DFT results

formula; symmetry; system; functional; electronic density of states near the Fermi level (within about 0.4 eV) [states/eV per atom]
hexagonal MgCu2; P63/mmc; -; r2SCAN+rVV10; 0.358
orthorhombic Pd3S; Cmcm; point defect P_S, 6.25% P-doped; r2SCAN+SOC; 0.523